DFT results

According to SevenNet-l3i5 (machine-learned potential), V6NiSn (Pm-3) has a lowest optical phonon at the zone centre (negative if imaginary) of 128.1 cm⁻¹.
According to r2SCAN meta-GGA, Al5Ga3Sb4As4 (Cm) has a hole mass (harmonic mean over directions) of 0.213 m_e, a shear modulus (Hill average) of 34.70 GPa, a Young's modulus (Hill average) of 86.73 GPa, a Poisson's ratio (Hill average) of 0.250 and a Vickers hardness (empirical estimate) of 5.240 GPa.
At the HSE06 hybrid DFT level, WAs (I41md) (on the lattice of WP) shows a theoretical band gap of 0.00 eV.
At the DFT (PBEsol) level, Sr3Al2O6 (R-3c) shows a bulk modulus of 74 GPa.
According to PET-OMat-S (machine-learned potential), Hf2Cu2GaSiAs2 (P-4m2) has a volume of 16.3 Å³ per atom.
According to Stillinger-Weber (force field), Cd5HgS3TeSe2 (Cm) (-2.4% biaxial strain in the (001) plane, other dimensions held) has an energy relative to the unstrained cell of 13.27 meV/atom and a mean in-plane stress, positive in tension of -3.419 GPa.
At the DFT-LDA level, SrBi2S4 (R3m) (R3m order with 20% unlike pairs) shows a theoretical band gap of 0.00 eV.
According to r2SCAN meta-GGA, Fe6GaSn (P-6m2) has a formation energy of 0.00 eV per atom.
At the r²SCAN+rVV10+SOC level, SrH2S2 (P-3m1) shows a theoretical band gap of 3.74 eV.
According to PET-OMat-S (machine-learned potential), Tl2LiAgBr2Cl2 (Pmm2) has a formation energy of -1.10 eV per atom.
According to DFT-LDA, ZrSnSi2O8 (I-4) (-3% biaxial strain in the (001) plane) (remark: doubtful) has a hole mass (harmonic mean over directions) of 1.630 m_e.
At the mBEEF level, TiInCl6 (R-3) shows a density of states within about 0.2 eV of the Fermi level of 0.324 states/eV per atom.
According to MACE-MPA-0 (machine-learned potential), Pd3Al5 (Pmmm) has a formation energy of -0.62 eV per atom.
At the r²SCAN+D3(BJ) level, C4HClN2S2 (P21/c) (at 1.5 GPa) shows a longest distance from C to its first shell of neighbours of 1.442 Å and a change in volume of -10.13 %.
According to HSE06+BSE, C6H2Br4 (P21/c) (on the lattice of C6H2Cl4) has a binding energy of the lowest direct exciton of 1.058 eV and a refractive index at 589 nm with excitons of 2.248.
At the r2SCAN meta-GGA level, Ti4Ru6Bi2SbAs (Cm) (-3% biaxial strain in the (001) plane) shows a lattice constant a of 13.87 Å, a lattice constant b of 4.278 Å, a lattice constant c of 7.851 Å, a density of 10.22 g/cm³, a mean distance to the nearest neighbour of 2.528 Å and a shortest distance from Sb to its first shell of neighbours of 2.544 Å.
According to PET-OMAD-S (machine-learned potential), Ga4AlN3As2 (Cm) (remark: without LO-TO splitting) has a highest zone-center phonon of 640 cm⁻¹.
According to vdW-DF-cx, MgRuAl (Amm2) has a density of states within about 0.2 eV of the Fermi level of 0.398 states/eV per atom.
Experiment gives InSb (F-43m) a formation enthalpy of -30.5 kJ/mol (298.15 K). At the r²SCAN+SOC level, InSb (Pmna) (remark: doubtful: it includes the strain energy of another functional's geometry) shows a formation energy of 0.09 eV per atom.
At the rMS-RPBEl level, CaCdCu4O6 (Pmm2) shows a density of states within about 0.4 eV of the Fermi level of 0.284 states/eV per atom.
At the PET-MAD-S 1.6 (machine-learned potential) level, Cd3ZnS2Te2 (Pmm2) shows a shear modulus (Hill average) of 17.63 GPa, a Young's modulus (Hill average) of 47.27 GPa, a Poisson's ratio (Hill average) of 0.341, a longitudinal speed of sound in a polycrystal of 3.716 km/s, a transverse speed of sound in a polycrystal of 1.825 km/s and an elastic Debye temperature of 200.2 K.
At the HISS level, ordered SnTe0.25S1.75 (P3m1) (+1.5% biaxial strain in the (0001) plane) shows an electron effective mass of 0.44 electron masses.
According to r2SCAN meta-GGA, Zr2MnRh (P4/mmm) (P4/mmm order with 33% unlike pairs) has a lattice constant a of 3.227 Å, a lattice constant c of 6.446 Å, a density of 8.419 g/cm³ and a mean distance to the nearest neighbour of 2.774 Å.
According to DFT (PBEsol), Ta5Nb4 (I4/mmm) (+3% uniaxial strain along [001]) has a density of states within about 0.2 eV of the Fermi level of 1.393 states/eV per atom, an energy relative to the unstrained cell of 7.122 meV/atom and a uniaxial stress, positive in tension of 4.672 GPa.